Computed values

According to DFT-r2SCAN, a MoAs2S(101) slab [P-1] has a work function Φ of 4.75 eV. According to DFT-r2SCAN, Pt15MoS16 [I-4] has a calculated density of 10.52 g/cm³, an energy relative to competing phases of 97 meV atom⁻¹ and a cohesive energy of 4.79 eV per atom.